Computed values

| crystal | symmetry | functional | lowest optical phonon at the zone centre (negative if imaginary) [cm⁻¹] | mean electronic relative permittivity |
|---|---|---|---|---|
| Mg2S3Zn | Immm, #71 | PBE | 54.78 | 6.625 |